Computed values

Within r²SCAN, Zr<sub>4</sub>HfCN<sub>4</sub> (R3m) (uniaxially strained by +0.5% along [1-100]) is found to have an electronic density of states near the Fermi level (within about 0.2 eV) of 0.303 states/eV per atom, a strain energy E<sub>s</sub> of 0.319 meV per atom and a stress along the uniaxial loading direction (positive for tension) of 1.857 GPa.